Simulation summary

* Ni4ZnAl (space group C2/m), (100) surface, 15.3 Å film: LDA (remark: doubtful: it includes the strain energy of another functional's geometry) specific surface energy 2.6 J m⁻²
* W$_{7}$Mo$_{5}$ (space group C2/m, #12), (100) surface plane, 6.7-Å-thick slab: PET-OMat-S (machine-learned potential) specific surface energy 3.0 J m⁻²
* CsRbBi2S4 (space group C2), (100) surface, 11.8 Å film: mBEEF (remark: doubtful: it includes the strain energy of another functional's geometry) specific surface energy 0.3 J m⁻²
* AuAg$_{4}$ (space group I4/mmm, #139), (001) surface plane, 10.3-Å-thick slab: r2SCAN+SOC (remark: doubtful: it includes the strain energy of another functional's geometry) specific surface energy 1.0 J m⁻²
* Rh2Pd (space group I4/mmm), (100) surface, 8.1 Å film: GGA-PBEsol specific surface energy 2.5 J m⁻²
* Y$_{2}$CS (space group P6$_{3}$/mmc, #194), (11$\bar{2}$0) surface plane, 7.3-Å-thick slab: SevenNet-0 (machine-learned potential) specific surface energy 1.3 J m⁻²
* Y7Pd2Se2 (space group Imm2), (010) surface, 15.2 Å film: GGA-PBEsol specific surface energy 1.5 J m⁻²
* HgPb$_{2}$Br$_{4}$ (space group C2/m, #12), (110) surface plane, 4.2-Å-thick slab: GGA-PBEsol specific surface energy 0.1 J m⁻²
* Sr$_{2}$Au (space group Pnnm, #58), (001) surface plane, 6.7-Å-thick slab: GGA-PBEsol specific surface energy 0.6 J m⁻²
* SrNiGa3 (space group I4mm), (100) surface, 6.4 Å film: PET-OMat-S (machine-learned potential) specific surface energy 0.8 J m⁻²
* W2Mo (space group I4/mmm), (110) surface, 11.1 Å film: r2SCAN+SOC specific surface energy 3.4 J m⁻²
* LaGa$_{2}$Al$_{4}$ (space group Cmmm, #65), (100) surface plane, 6.3-Å-thick slab: TM (remark: doubtful: it includes the strain energy of another functional's geometry) specific surface energy 1.1 J m⁻²